## (1 0 0)-oriented PbFCl-type YSF surface, 9.3 Å thin film
r2SCAN results
calculated minimum direct energy gap: 2.426 eV

## (0 0 1)-oriented HfY<sub>2</sub>O<sub>5</sub> surface (space group No. 63), 16.1 Å thin film
HSE06@PBE results
calculated minimum direct energy gap: 4.647 eV